First-principles data

InS (#186) | r²SCAN+D3(BJ)-ATM | hole mass (harmonic mean over directions) 0.355 m_e